FeCo2 intermetallic (P-3m1, #164) / DFT-PBE / E_form 0.04 eV per atom